Computed values

NiPt3Fe2 (P4/mmm, #123) / r2SCAN meta-GGA / net moment: 1.39 μB per atom
GaAlZn2Y (Pma2, #28), 2/2 superlattice / r2SCAN meta-GGA / density: 5.816 g/cm³ / mean distance to the nearest neighbour: 2.596 Å / lattice constant a: 5.784 Å / lattice constant b: 10.81 Å / lattice constant c: 5.776 Å / mean distance from Ga to its 4 nearest neighbours: 2.519 Å
PtNiCo2Hf4 (Pm, #6), 1/1 superlattice / DFT (PBEsol) / density of states within about 0.4 eV of the Fermi level: 0.718 states/eV per atom
AuCuAgI2Br2 (C2, #5), 1/1 superlattice / PBEsol+D3(BJ) / theoretical band gap: 0.00 eV
HfCrN2 (I4_1/amd, #141) / SevenNet-l3i5 (machine-learned potential) / volume: 10.4 Å³ per atom
CoFeMn (Cmmm, #65), 1/1 superlattice / SCAN / density of states within about 0.4 eV of the Fermi level: 0.594 states/eV per atom / spin polarisation near the Fermi level: 6.70 % / largest spin moment on one atom: 2.888 μB
Al3Ni2 (I4/mmm, #139) / PET-OMat-S (machine-learned potential) / energy of formation: -0.51 eV per atom [experimental value: Al3Ni2 (δ, P-3m1): formation enthalpy = -282.6 kJ/mol]
GaAlCu2Co2Ru2 (P4mm, #99), 1/1 superlattice / PET-OMat-S (machine-learned potential) / volume: 12.5 Å³ per atom
Pb3NBi (P6_3/mmc, #194) / DFT-LDA / density of states within about 0.4 eV of the Fermi level: 0.337 states/eV per atom
AlGaNi2CoFeTi2 (Pmm2, #25), 1/1 superlattice / SevenNet-0 (machine-learned potential) / bulk modulus: 183 GPa
MnP-type iridium monosilicide / HSE06 hybrid DFT / theoretical band gap: 0.00 eV
InNbO4 (Cmcm) / PBEsol+U / mean electron mass: 0.81 electron masses
B2 MoW (Pm-3m), 1 + 1 superlattice / OFR2 / density of states within about 0.4 eV of the Fermi level: 0.521 states/eV per atom
InYCO (P6_3mc, #186) / DFT (PBEsol) / volume: 15.4 Å³ per atom
Cr2CN (C2/m, #12), 2/2 superlattice / DFT-LDA / density of states within about 0.4 eV of the Fermi level: 0.543 states/eV per atom
VTaBi2O8 (P2/c, #13), 2/2 superlattice / DFT (PBEsol) / volume: 14.9 Å³ per atom
CrPt (P4/mmm) / optB86b-vdW / net moment: 0.39 μB per atom
AlNiPdPt (Pmmm, #47) / r2SCAN meta-GGA / volume: 13.4 Å³ per atom
CaYSe2 (P4/mmm) / optB88-vdW / density of states within about 0.4 eV of the Fermi level: 0.318 states/eV per atom
BaLiAgGa (P21/m), 2 + 2 superlattice / WC (remark: doubtful: it includes the strain energy of another functional's geometry) / energy of formation: -0.28 eV per atom
Sn2AuPdCu2 (I4mm, #107), 1/1 superlattice / LDA (VWN) / density of states within about 0.4 eV of the Fermi level: 0.332 states/eV per atom
Zn2HfSnO6 (R3), 2 + 2 superlattice / r2SCAN meta-GGA (remark: doubtful: two programs disagree under PBEsol) / hole mass (harmonic mean over directions): 2.632 m_e
CdTiAlGa (Pmm2), 2 + 2 superlattice / MACE-MPA-0 (machine-learned potential) / bulk modulus: 98 GPa
TiCo2AsP (P-3m1), 2 + 2 superlattice / r2SCAN meta-GGA (remark: doubtful: the average over energy may be far from the value at the Fermi level itself, and can even change the other way) / density of states within about 0.4 eV of the Fermi level: 0.745 states/eV per atom